When a surface O atom (bonded to Si, and to Hf of the adsorbate; 0.3 Å below the adsorbate-free surface's top heavy atom) beside the adsorbed product of the step O-HfCl3* + H2O2 → O-HfCl2(OOH)* + HCl (earlier: HfCl4 binds at O-H and loses Cl as HCl) on α-cristobalite SiO2(101) with 4.9 Q³ silanols/nm² (θ = 0.61 nm⁻²) is calculated with HSE06 ΔSCF on r²SCAN+rVV10 geometries (remark: its lab check passed, but had no case like this; the product may have lower forms), the O 1s core-level binding energy (CLBE, from the surface's pre-adsorption vacuum level, aligned to one measured peak) is 537.30 eV and the O 1s CLS relative to the substrate component is -0.65 eV.

We ran r²SCAN ΔSCF on r²SCAN+rVV10 geometries on an O atom (in C5H13O2Si; bonded to C and Si; one of 2 alike) of the adsorbed product of the step Si-H* + Si(nPr)(OMe)3 → Si-Si(nPr)(OMe)2* + MeOH on Si(100)-(2×1), with one H on each dimer atom (coverage 0.85 per nm²) (remark: its lab check passed, but had no case like this; the product may have lower forms) and found that its O 1s core-level binding energy (CLBE, from the surface's pre-adsorption vacuum level, aligned to one measured peak) is 536.71 eV.